Simulation summary

With PBEsol+DMFT, we obtain for orthorhombic WCo5PtAl (space group Amm2) a max. long-lived d moment (PM state) of 0.350 Bohr magnetons, a maximum short-time (τ = 0) d-shell moment of 1.494 Bohr magnetons and a quasiparticle mass renormalisation of 1.562.

Calculations on rhombohedral In5Al3P4Sb4 (space group R3m) (+1.6% biaxial strain in the (0001) plane) with HSEsol yield a theoretical band gap of 0.21 eV.